Simulation summary

| Formula | Space group | System | Functional | Remark | Substitution energy E_sub [eV] |
|---|---|---|---|---|---|
| MgHg2Zn5S8 | P3m1 | Al substituting for Zn (site 4 of 5), 1 in 15 | TM | doubtful: it includes the strain energy of another functional's geometry | 0.23 |